Simulation summary

compound & symmetry & theory & remark & alloy formation enthalpy from the P-31m parent compounds Na2ZrF6 and Li2ZrF6 [meV atom⁻¹] \\
\hline
F6 Li1 Na1 Zr1 & #149 & HSE12 & doubtful: it includes the strain energy of another functional's geometry & 14.72 \\